First-principles data

At the DD-RSH-CAM level, Tl on Si's site in diamond cubic Si (space group Fd-3m) shows a shortest Tl–Si bond length, q = +1 of 2.52 Å, an off-center displacement of Tl (charge state +1) of 0.13 Å, a shortest Tl–Si bond length, q = 0 of 2.51 Å, an off-center displacement of Tl (charge state 0) of 0.09 Å, a shortest Tl–Si bond length, q = -1 of 2.51 Å and an off-center displacement of Tl (charge state -1) of 0.03 Å.